At the DFT (r2SCAN) level, Na4SnO3 (Cc, no. 9) (remark: signs depend on the cell's orientation) shows a piezoelectric matrix element d11 (strain-charge form) of -4.0 pC/N, a piezoelectric matrix element d12 (strain-charge form) of 3.1 pC/N, a piezoelectric matrix element d13 (strain-charge form) of -2.9 pC/N, a piezoelectric matrix element d15 (strain-charge form) of 7.8 pC/N, a piezoelectric matrix element d24 (strain-charge form) of 5.9 pC/N and a piezoelectric matrix element d26 (strain-charge form) of 1.3 pC/N.
According to DFT (r2SCAN), BaMg4In8 (I4/mmm) has an electrical resistivity along the a axis at 300 K of 19 μΩ·cm and an electrical resistivity along the c axis at 300 K of 19 μΩ·cm.
According to DFT (r2SCAN), Ba7Sn(BO3)6 (R-3) (at 300 K) has a phonon frequency below which 50% of the heat is carried for a grain size of 100 nm of 41 cm^-1 and a phonon frequency below which 90% of the heat is carried for a grain size of 100 nm of 136 cm^-1.
At the r²SCAN+U level, In2AlCrO6 (R3, no. 146) (600 K) shows a κL of 5.7 W m-1 K-1, an isotopically pure κph of 5.7 W m-1 K-1, a κL at 100 nm grain size of 3.9 W m-1 K-1, a thermal diffusivity due to phonons of 1.6 mm²/s, a constant-volume heat capacity of 3.60 MJ/(m³ K) and a heat-capacity-weighted phonon–phonon linewidth in per cent of frequency of 3.1.